Calculated properties

| crystal | space group | case | functional | remark | substitution energy [eV] |
|---|---|---|---|---|---|
| CdClI | - | F substituting for Cl (F_Cl) in a sheet, 1/12 substitution | PET-MAD-S 1.6 (machine-learned potential) | - | -1.5 |
| ZrZn | Pm-3m | Cu substituting for Zn, 1 in 16 | r2SCAN | - | 0.5 |
| ScTiIr | P31m | W substituting for Ti, 1 in 9 | PBEsol | - | 1.0 |
| tetragonal Sn4Ir4In2Ba | I-42m | As substituting for Sn (As_Sn), 1/12 substitution | r2SCAN | - | -0.1 |
| HfSiO4 | I41/amd | Sn substituting for Hf, 1 in 6 | PET-OMat-S (machine-learned potential) | - | 6.8 |
| tetragonal CuPd14Mn | P4/mmm | Zn substituting for Pd (Zn_Pd) (site 4 of 5), 1/28 substitution | r2SCAN+rVV10 | - | -1.1 |
| LaZn5Ga2 | Immm | Sn substituting for Ga, 1 in 8 | r2SCAN+D3(BJ)-ATM | doubtful: it includes the strain energy of another functional's geometry | 0.5 |
| tetragonal ordered ZnSn0.5Si0.5N2 | I-4 | Fe substituting for Sn (Fe_Sn), 1/5 substitution | HSE06 | - | 1.4 |
| monoclinic ordered Rb1.5K0.5AuSb | Pm | Cs substituting for Rb (Cs_Rb) (site 1 of 3), 1/12 substitution | r2SCAN | - | 0.0 |
| HfGe3Si2N8 | C2/m | P substituting for N (next to 1 Ge, 1 Hf and 2 Si), 1 in 16 | MACE-MPA-0 (machine-learned potential) | - | 2.9 |
| Mg2Ga | P63/mmc | Ca substituting for Mg, 1 in 36 | MS0 | doubtful: it includes the strain energy of another functional's geometry | -1.2 |
| orthorhombic PdLaMg2 | Cmcm | Cd substituting for Mg (Cd_Mg), 1/12 substitution | optPBE-vdW | - | -0.2 |